First-principles data

According to RPBE, a (101)-oriented surface of ZnGa<sub>5</sub>HfN<sub>7</sub> (space group C222) has an E<sub>ads</sub> of NH<sub>3</sub> (RPBE) of -1.43 eV.
At the RPBE level, a (01-11)-oriented surface of HfCu<sub>2</sub>As<sub>2</sub> (space group P-3m1) (slab: large) shows an E<sub>ads</sub> of NH<sub>3</sub> (RPBE) of -0.77 eV.